DFT results

HSE run on cubic Sc3InO (scandium indium oxide) (space group Pm-3m) (remark: doubtful: it includes the strain energy of another functional's geometry) finished: ΔEf = -1.5 eV/atom
r²SCAN run on Co2Ni3Pt5Cu6 (space group P1), P1 order with 59% unlike pairs finished: ΔEf = -0.1 eV/atom
r²SCAN run on Pd3Al (space group Fm-3m) finished: ΔEf = -0.6 eV/atom
GGA-PBEsol run on hexagonal Y-Pd-Ga compound YPdGa (space group P-62m) finished: ΔEf = -0.9 eV/atom
GGA-PBEsol run on murdochite-type Mg6MnO8 finished: ΔEf = -2.6 eV/atom
revTPSS run on tetragonal In-Sc-Ni compound InSc2Ni (space group P4/mmm) (remark: doubtful: it includes the strain energy of another functional's geometry) finished: ΔEf = -0.5 eV/atom
r²SCAN run on BaNiGe2 (space group R-3m) finished: ΔEf = -0.5 eV/atom
MACE-MPA-0 (machine-learned potential) run on trigonal Mg-Pd-Pb compound Mg3Pd4Pb2 (space group P-3m1) finished: ΔEf = -0.4 eV/atom
DFT-LDA run on rhombohedral SnSe2 (tin selenide) (space group R-3m) finished: ΔEf = -0.4 eV/atom; vs experiment: SnSe2 (P-3m1): formation enthalpy = -124.7 kJ/mol, or -0.4308 eV/atom (298 K)
r²SCAN+D3(BJ) run on triclinic C10H8BF2N2 (space group P-1) finished: ΔEf = -0.4 eV/atom
DFT-LDA run on monoclinic Li2HgSnS2Te2 (space group C2) (remark: doubtful: it includes the strain energy of another functional's geometry) finished: ΔEf = -0.6 eV/atom
OFR2 run on trigonal NbGe7C8 (space group P3m1) (remark: doubtful: it includes the strain energy of another functional's geometry) finished: ΔEf = 0.3 eV/atom
r²SCAN+D3(BJ) run on CaAgTeI (space group R-3m) finished: ΔEf = -1.3 eV/atom
RPA@r²SCAN run on trigonal InAsSSe2 (space group P3m1) finished: ΔEf = -0.4 eV/atom
MACE-MPA-0 (machine-learned potential) run on monoclinic Cd2Zn2TeS3 (space group Cm) finished: ΔEf = -0.6 eV/atom
HSE run on PtRh3Al (space group Imm2) finished: ΔEf = -0.5 eV/atom